Simulation summary

crystal; symmetry; case; theory; remark; calculated band gap [eV]; expt.
Mn3Fe3Co2; Pmm2; periodic 1/1 multilayer; DFT (PBEsol); -; 0.00; -
Ti6ZnSn; P4/mmm; 1 + 1 superlattice; HSE06 hybrid DFT; -; 0.00; -
Sr2Ag2Pd2ZnGe3; P-4m2; periodic 1/1 multilayer; HSE06 hybrid DFT; -; 0.00; -
Zr2TaBi; P4/mmm; -; DFT (PBEsol); -; 0.00; -
ZnSnO3; -; sheet, two layers, parallel, O over Zn; DFT-LDA; -; 0.00; -
GaSe; -; sheet, two layers, parallel, Se over a deeper Se; HSEsol; -; 2.19; -
YbPdPtPb; P4/mmm; 1 + 1 superlattice; DFT (PBEsol); 4f levels left out; 0.00; -
Hf2Zr2FeCoNi2; Amm2; periodic 1/1 multilayer; HSE06 hybrid DFT; -; 0.00; -
HfZr6In; P-6m2; -; N12-SX; -; 0.00; -
Ag4SiGeS2Te4; Cm; 2 + 2 superlattice; GW (G0W0 from r2SCAN); -; 0.90; -
SnHgSe2; -; sheet, two layers, turned 180°, Se over Sn; DFT-LDA; doubtful: the gap is so narrow that the bands may be crossed or inverted; 0.08; -
KAuAl2O4; P-6m2; periodic 1/1 multilayer; HSE06 hybrid DFT; -; 2.21; -
Sr2Pt4SnGeSi2; P-4m2; periodic 1/1 multilayer; HSE06 hybrid DFT; -; 0.00; -
Ni2Zn2Ge; P-3m1; -; HSE06 hybrid DFT; -; 0.00; -
Rb2AlGaS4; Pm; periodic 2/2 multilayer; HSEsol; -; 3.98; -
C15 TaV2; Fd-3m; -; vdW-DF3-opt1; -; 0.00; band gap 0 eV (C-15, a metal, no gap)
Zr2WGe2; P4/mbm; -; MGGAC; -; 0.00; -
SrLaNO; R3m; -; LC-ωPBE; -; 7.73; -
WPtPd; Imm2; -; r2SCAN meta-GGA; -; 0.00; -
BaHOCl; P6_3mc; -; HSE06 hybrid DFT; -; 6.23; -
Sc6Ru4FeCo; P4/mmm; periodic 1/1 multilayer; WC; -; 0.00; -
Mg2Cd4S4TeSe; Cm; -; r2SCAN meta-GGA; -; 0.92; -
ScZrP2; R-3m; -; r2SCAN meta-GGA; -; 0.00; -
In3GaSe2S2; Pm; -; DFT (PBEsol); -; 0.82; -